Computed values

Q: What does ωB97M-V/SMD//B3LYP-D4 give for the fourth transition state in the aqueous cleavage of the Si-O bond of Si(OH)3-OGe(OH)3 (a cluster model of SiGe's oxide) by water (3 further explicit waters, in pure water, associative path; at this point: Si-O breaks)?
A: The Wiberg bond index of the Si–O bond to the leaving group is 0.18, the central Si atomic charge (IAO) is 1.92 e and the IAO charge on the leaving O is -0.83 e.